Task: estimate the RPBE at r2SCAN's lattice result for a defect pair of carbon on the oxygen site and nitrogen on the oxygen site (C_O–N_O) in ZrHfO4 (Pc) (polar orthorhombic phase, Hf and Zr in alternate (001) planes, charge +3, at a 4-fold site of O and a 3-fold site of O, C1 symmetry) (remark: the structure may be metastable in r2SCAN).
Answer: C–N bond length at the defect 1.312 angstrom

Task: estimate the HSE result for a defect pair of carbon on the boron site and a boron vacancy defect (C_B–Vac_B) in h-BN (P6_3/mmc) (at the measured lattice, charge -2, C1 symmetry).
Answer: smallest bond length r(C–N) at the defect centre 1.274 angstrom